r2SCAN0 gives a sodium dopant on a germanium site in argutite (germania) (1/16 substitution) a calculated maximum gap around the Fermi energy of 2.461 eV, a calculated HOMO-LUMO gap of 0.546 eV, a total spin moment per cell of 3 μB and a maximum atom-resolved spin moment of 0.590 μB. Experiment gives undoped GeO2 (rutile, P42/mnm) a band gap of 4.6 eV.
r2SCAN predicts that TiCo2NiSi5 in P3m1 has an electronic density of states near the Fermi level (within about 0.4 eV) of 0.376 states/eV per atom.